DFT results

compound & symmetry & system & functional & remark & result \\
\hline
Sr$_{4}$P$_{2}$ClBr & P2/m, #10 & neutral vacant phosphorus site (site 2 of 2), periodic cell with 32 atoms & r²SCAN+D3(BJ) & doubtful & net spin moment of the cell 0.000 μB; largest spin moment on one atom 0.000 μB \\
wurtz-stannite Cu$_{2}$CdSiS$_{4}$ & - & niobium substituting for cadmium, 1-in-4 replacement & DFT (LDA) & - & net spin moment of the cell 1.001 μB; largest spin moment on one atom 0.735 μB \\
HfTi$_{3}$VN$_{5}$ & Cm, #8 & neutral vacant titanium site (site 3 of 3), periodic cell with 30 atoms & HISS & doubtful: the cells may be in different spin or electronic states, so their differences needn't come from the stated change & net spin moment of the cell 2.28 μB \\
Ga4TeSeS2 & - & Sb substituting for Se in a sheet, 1 in 4 & AM05 & - & net spin moment of the cell 1 μB; largest spin moment on one atom 0.397 μB \\
VSn2NbS8 & P2/m & Se substituting for S (site 2 of 4), 1 in 16 & HISS & - & net spin moment of the cell 4 μB; largest spin moment on one atom 1.821 μB \\
Al7As5Sb2 & R3m & neutral As vacancy (site 3 of 5), 42-atom cell & DFT-PBEsol & - & net spin moment of the cell 0.957 μB; largest spin moment on one atom 0.058 μB \\
TaNbV2O10 & P1 & neutral O vacancy (site 1 of 10), 28-atom cell & DFT-r2SCAN & - & net spin moment of the cell 2 μB; largest spin moment on one atom 0.803 μB \\
ordered In$_{0.5}$Al$_{0.5}$N & Pmn2$_{1}$, #31 & neutral vacant indium site (site 1 of 2), periodic cell with 32 atoms & r²SCAN+D4 & - & net spin moment of the cell 3 μB; largest spin moment on one atom 0.646 μB \\